With PET-OMAD-S (machine-learned potential), we obtain for Sc3AlIr4 [Im-3m] a formation energy of -1.0 eV atom⁻¹. Calculations on Sb2Se2Te [R3m] with optB88-vdW yield a formation energy of -0.2 eV atom⁻¹.